Q: What does DFT-PBE give for HfMoCN [P3m1]?
A: The D(E) averaged from about 0.2 eV below to about 0.2 eV above EF is 0.358 states/eV per atom and the average Fermi velocity is 3.567 10⁵ m/s.

Q: What does DFT-PBE give for W3Co3GeSi2 [P-62m, hexagonal]?
A: The density ρ is 12.12 g/cc, the mean nearest-neighbor separation is 2.386 Å, the a-axis length is 6.055 Å, the lattice parameter c is 3.699 Å and the ⟨dNN⟩ (W site, 7-fold coordination) is 2.609 Å.

Q: What does DFT-PBE give for Fe2Co2N [P4/mmm] (+1.6% biaxial strain in the (001) plane)?
A: The D(E) averaged from about 0.2 eV below to about 0.2 eV above EF is 0.911 states/eV per atom, the spin polarization around the Fermi energy is -57.56 %, the largest atomic spin magnetic moment is 2.299 μB, the total energy per atom referenced to zero strain is 6.117 meV/atom and the mean in-plane stress (negative in compression) is 5.672 GPa.

Task: estimate the DFT-PBEsol result for ordered Sn0.125Si0.875C [P3m1, trigonal].
Answer: ΔEf -0.1 eV/atom

Task: estimate the DFT-PBEsol result for Fe4GeSi3 [R3] (+1% biaxial strain in the (0001) plane).
Answer: lattice strain perpendicular to the (0001) planes -0.609 %

Task: estimate the DFT-PBEsol result for NiAlF5 [C2/m] (+1.6% biaxial strain in the (001) plane).
Answer: magnetization M 0.0 μ_B/atom

Q: What does PBE+U give for Cs4MnCu3F12 [Im-3m, cubic]?
A: The a-axis length is 8.578 Å.

Task: estimate the DFT-PBEsol result for PtSi [Pnma] (on the lattice of NiSi).
Answer: D(E) averaged from about 0.4 eV below to about 0.4 eV above EF 0.208 states/eV per atom